Compound, Case, Theory, Remark, "Log10 of the net rate per site in s⁻¹, ignoring competing reactions (150 °C)", "Log10 of the net rate per site in s⁻¹, ignoring competing reactions (250 °C)", "Log10 of the net rate per site in s⁻¹, ignoring competing reactions (350 °C)"
amorphous HfO2 with 6.7 OH per nm², "reaction O-H* + Hf(MeCp)2Me2 → O-Hf(MeCp)2Me* + CH4 (Hf(MeCp)2Me2 = dimethylbis(methylcyclopentadienyl)hafnium) at a full inhibitor layer of aniline (bound by aniline + OH* → C6H6N* + H2O; 4.2 per nm²), less one molecule per cell,, 1.19 nm² cell, gas at 10 Pa", transition-state theory on r2SCAN+rVV10, "not checked against measurements; a surface atom is drawn up, over an unknown barrier; an unconfirmed saddle; one patch of a glass that a learned potential made; with estimated vibrations", -19.7, -16.5, -14.4